PET-MAD-S 1.6 (machine-learned potential) run on Pb₂W (space group P6₂22, No. 180), -1% (0001) biaxial strain finished: elastic strain energy = 2.371 meV per atom, average in-plane stress (tensile positive) = -1.764 GPa
MS2 run on FeAs (space group Fm3̄m, No. 225) (remark: not the ground state; doubtful: it includes the strain energy of another functional's geometry) finished: heat of formation = 0.27 eV per atom; vs measured: FeAs (westerveldite, Pnma): formation enthalpy = -0.2255 eV/atom (298.15 K)
PBEsol run on akimotoite (MgSiO₃), -1% (0001) biaxial strain (remark: doubtful) finished: reciprocal of the direction-averaged inverse hole effective mass = 2.988 m_e
PBEsol run on Ti₂SrBaO₆ (space group Cm, No. 8), +4.5% equibiaxial strain in (001), other strain components zero (remark: without LO-TO splitting) finished: ω_max(Γ) = 668 cm-1